Calculations on a surface Ir atom (bonded to 9 Ir, and to Cl of the adsorbate; 1.2 Å below the adsorbate-free surface's top heavy atom) beside reacted AlMeCl2 (split into AlCl2 (on Ir and O) and CH3 (on O)) on Ir(111), with a quarter layer of O in fcc hollows (2×2) (coverage 0.98 per nm²) with RPBE ΔSCF on r²SCAN+rVV10 geometries (remark: its lab check passed, but had no case like this; other products may be lower) yield a core-level Ir 4f7/2 binding energy (from the Fermi level, calibrated to one measured line) of 60.45 eV and a core-level Ir 4f7/2 binding-energy shift (relative to the substrate's own line) of -0.36 eV.